Calculated properties

G0W0@ωB97X-D3(BJ)//ωB97X-D3(BJ) gives gaseous Fe(acac) (name: (acetylacetonato)iron) (remark: not checked against measurements; a ground state's spin is unsure) a binding energy of occupied level 7, counted from the highest, with levels of like energy grouped of 11.4 eV, a binding energy of occupied level 8, counted from the highest, with levels of like energy grouped of 11.5 eV, a binding energy of occupied level 9, counted from the highest, with levels of like energy grouped of 12.4 eV, a binding energy of occupied level 10, counted from the highest, with levels of like energy grouped of 12.6 eV, a binding energy of occupied level 11, counted from the highest, with levels of like energy grouped of 12.7 eV and a binding energy of occupied level 12, counted from the highest, with levels of like energy grouped of 12.8 eV.

G0W0@ωB97X-D3(BJ)//ωB97X-D3(BJ) predicts that gaseous ZrCpBr (name: bromo(cyclopentadienyl)zirconium) (remark: not checked against measurements) has a binding energy of occupied level 7, counted from the highest, with levels of like energy grouped of 13.9 eV, a binding energy of occupied level 8, counted from the highest, with levels of like energy grouped of 14.2 eV, a binding energy of occupied level 9, counted from the highest, with levels of like energy grouped of 14.3 eV, a binding energy of occupied level 10, counted from the highest, with levels of like energy grouped of 18.1 eV, a binding energy of occupied level 11, counted from the highest, with levels of like energy grouped of 18.5 eV and a binding energy of occupied level 12, counted from the highest, with levels of like energy grouped of 22.5 eV.

G0W0@ωB97X-D3(BJ)//ωB97X-D3(BJ) gives gaseous VH(OEt)3 (name: triethoxohydridovanadium) (remark: not checked against measurements) a binding energy of occupied level 7, counted from the highest, with levels of like energy grouped of 11.2 eV, a binding energy of occupied level 8, counted from the highest, with levels of like energy grouped of 11.6 eV, a binding energy of occupied level 9, counted from the highest, with levels of like energy grouped of 11.7 eV, a binding energy of occupied level 10, counted from the highest, with levels of like energy grouped of 13.4 eV, a binding energy of occupied level 11, counted from the highest, with levels of like energy grouped of 13.6 eV and a binding energy of occupied level 12, counted from the highest, with levels of like energy grouped of 14.3 eV.

G0W0@ωB97X-D3(BJ)//ωB97X-D3(BJ) predicts that gaseous HfCl3(SMe) (name: trichloro(methanethiolato)hafnium) (remark: not checked against measurements) has a binding energy of occupied level 7, counted from the highest, with levels of like energy grouped of 13.5 eV, a binding energy of occupied level 8, counted from the highest, with levels of like energy grouped of 13.8 eV, a binding energy of occupied level 9, counted from the highest, with levels of like energy grouped of 15.9 eV, a binding energy of occupied level 10, counted from the highest, with levels of like energy grouped of 20.7 eV, a binding energy of occupied level 11, counted from the highest, with levels of like energy grouped of 24.8 eV and a binding energy of occupied level 12, counted from the highest, with levels of like energy grouped of 24.8 eV.

G0W0@ωB97X-D3(BJ)//ωB97X-D3(BJ) predicts that gaseous CrS (name: chromium monosulfide) (remark: not checked against measurements; spin-contaminated) has a binding energy of occupied level 7, counted from the highest, with levels of like energy grouped of 9.7 eV, a binding energy of occupied level 8, counted from the highest, with levels of like energy grouped of 9.9 eV, a binding energy of occupied level 9, counted from the highest, with levels of like energy grouped of 10.0 eV, a binding energy of occupied level 10, counted from the highest, with levels of like energy grouped of 18.9 eV and a binding energy of occupied level 11, counted from the highest, with levels of like energy grouped of 19.7 eV.

G0W0@ωB97X-D3(BJ)//ωB97X-D3(BJ) gives gaseous AlH(tBu) (name: (tert-butyl)hydridoaluminium) (remark: not checked against measurements) a binding energy of occupied level 7, counted from the highest, with levels of like energy grouped of 13.2 eV, a binding energy of occupied level 8, counted from the highest, with levels of like energy grouped of 13.7 eV, a binding energy of occupied level 9, counted from the highest, with levels of like energy grouped of 15.1 eV, a binding energy of occupied level 10, counted from the highest, with levels of like energy grouped of 15.7 eV, a binding energy of occupied level 11, counted from the highest, with levels of like energy grouped of 18.0 eV and a binding energy of occupied level 12, counted from the highest, with levels of like energy grouped of 22.3 eV.

G0W0@ωB97X-D3(BJ)//ωB97X-D3(BJ) predicts that gaseous AlMe(OH) (name: hydroxo(methyl)aluminium) (remark: not checked against measurements) has a binding energy of occupied level 7, counted from the highest, with levels of like energy grouped of 14.1 eV, a binding energy of occupied level 8, counted from the highest, with levels of like energy grouped of 17.1 eV, a binding energy of occupied level 9, counted from the highest, with levels of like energy grouped of 22.1 eV and a binding energy of occupied level 10, counted from the highest, with levels of like energy grouped of 30.3 eV.

G0W0@ωB97X-D3(BJ)//ωB97X-D3(BJ) gives gaseous SnMe2(tBu) (name: (tert-butyl)dimethyltin) (remark: not checked against measurements) a binding energy of occupied level 7, counted from the highest, with levels of like energy grouped of 13.1 eV, a binding energy of occupied level 8, counted from the highest, with levels of like energy grouped of 13.5 eV, a binding energy of occupied level 9, counted from the highest, with levels of like energy grouped of 13.6 eV, a binding energy of occupied level 10, counted from the highest, with levels of like energy grouped of 13.9 eV, a binding energy of occupied level 11, counted from the highest, with levels of like energy grouped of 14.1 eV and a binding energy of occupied level 12, counted from the highest, with levels of like energy grouped of 14.1 eV.